Sn3Ca9N2 (10-11) (P-3m1, No. 164), outermost layer Ca6N2, subsurface Ca | r²SCAN | work function: 2.80 eV
Cd2SeS (P-4m2, No. 115), F dopant on a S site | r2SCAN+rVV10 with HSE06 band edges (remark: further charges may be stable) | transition level above valence band (+1/-1): 1.73 eV | transition level below conduction band (+1/-1): 0.03 eV